Computed values

Calculations on a vacant Si site (Vac_Si) in zinc-blende SiC (3C polytype, charge +1, spin 1/2, about C2v symmetry, nucleus: C with 4 Si at 1.89 to 1.90 Å, 2.94 Å from the atom with the most spin, mean of 4 alike) with PBEsol on HSE06 geometries (remark: a lower, rearranged state exists; the state is in doubt; may be spin-contaminated) yield an isotropic ¹³C hyperfine coupling constant of 10.0 MHz, a dipolar ¹³C hyperfine coupling constant T (A∥ = a_iso + 2T) of 3.07 MHz and an integrated spin magnetization in the atom's Voronoi volume of 0.029 electrons.